First-principles data

Ta2NbCoWMo4 (Cm) by r2SCAN meta-GGA => density of states within about 0.4 eV of the Fermi level 0.573 states/eV per atom, spin polarisation near the Fermi level 15.35 %, largest spin moment on one atom 1.673 μB
Sc2AuAl3 (R-3m) by TASK => density of states within about 0.4 eV of the Fermi level 0.592 states/eV per atom